crystal  case  functional  DOS within ~0.4 eV of E_F [states/eV per atom]
rutile IrO2  Sr_Ir center, substitution level 1/8  PBEsol  0.550